Computed values

the rhombohedral CaZnSbH (11-20) surface [R-3m, no. 166] (10.8-Å-thick slab) was studied in HSE06, where its calculated direct gap E_g,dir equals 1.667 eV.

Within HSE12s, the monoclinic NiPS (010) surface [P2_1/c, no. 14] (5.5-Å-thick slab) (remark: doubtful) is found to have a calculated direct gap E_g,dir of 0.430 eV.

Within HSE06, a thin (001)-oriented layer of LaBiO4 (about 10 Å thick, orientation given in the ordered crystal's axes, with sulfur in place of the outermost oxygen) is found to have a calculated direct gap E_g,dir of 1.245 eV.

Within PBEsol, the orthorhombic SiS2 (110) surface [Pna2_1, no. 33] (13.9-Å-thick slab) is found to have a calculated direct gap E_g,dir of 1.279 eV.